DFT results

crystal & symmetry & functional & remark & mixing enthalpy with respect to Pna21 MgGeN$_2$ and Pna21 MgSiN$_2$ [meV per atom] \\
\hline
Mg2SiGeN4 & Pc & PBE+D3 & doubtful: it includes the strain energy of another functional's geometry & 4.389 \\